{"formula": "α-cristobalite SiO2(101) with 4.9 single silanols per nm²", "case": "band of the antisymmetric Mo-Cl stretch of Cl bonded to Mo (mixed with the skeletal bend at Mo bonded to two Cl, N and two O; one mode per cell) at the reacting site after the step O-MoOCl3* + NH3 → O-MoOCl2(NH2)* + HCl (earlier: MoOCl4 binds at O-H and loses Cl as HCl), 1.6 nm² cell", "xc": "GGA-PBEsol", "remark": "not checked against measurements; the product may have lower forms; less sure, as it couples to atoms that were held", "infrared intensity I_⊥ (per cell, field perpendicular to the surface plane) [km/mol]": 0.1}
{"formula": "β-Si3N4(0001) functionalized with NH2 at 6.0/nm² and NH at 6.0/nm²", "case": "band of the C-H stretch of CH bonded to two C and Ru (the higher in wavenumber of 2 such; 2 modes per cell) at the reacting site after the step Ru(chd)(CO)3 → Ru(chd)(CO)2* + CO (chd = 1,3-cyclohexadiene), cell covering 1.5 square nanometres", "xc": "rev-vdW-DF2", "remark": "not checked against measurements; the product may have lower forms", "infrared intensity I_⊥ (per cell, field perpendicular to the surface plane) [km/mol]": 16}
{"formula": "otherwise H-terminated Si(110)", "case": "band of the Si-H stretch of SiH bonded to Ge and two Si (one mode per cell) beside the reacting site before the step SiH2Cl2(g) → SiH2Cl* + Cl* (at two bonded surface atoms (bare Ge and bare Ge)), cell covering 1.3 square nanometres", "xc": "r2SCAN+rVV10", "remark": "not checked against measurements", "infrared intensity I_⊥ (per cell, field perpendicular to the surface plane) [km/mol]": 5.1}
{"formula": "Al2O3 (amorphous, surface OH: 7.2 nm⁻²)", "case": "band of the Al-O stretch of O bonded to two Al and Hf (one mode per cell) at the reacting site after the step O-H* + HfCl4 → O-HfCl3* + HCl, cell covering 1.1 square nanometres", "xc": "rev-vdW-DF2", "remark": "not checked against measurements; one small patch, and a learned potential made the glass; other bonds also changed, which the equation doesn't show; the product may have lower forms", "infrared intensity I_⊥ (per cell, field perpendicular to the surface plane) [km/mol]": 100}
{"formula": "hydroxylated monoclinic HfO2(-111), with 2.3 terminal OH and 2.3 bridging OH per nm²", "case": "band of the Si-N stretch of N bonded to two C, Hf and Si (mixed with the symmetric Si-C stretch of CH3 bonded to Si; one mode per cell) at the reacting site after the step O-H* + SiMe2(NMe2)2 → O-SiMe2(NMe2)* + HNMe2, 1.3 nm² cell", "xc": "GGA-PBEsol", "remark": "not checked against measurements; the product may have lower forms", "infrared intensity I_⊥ (per cell, field perpendicular to the surface plane) [km/mol]": 12}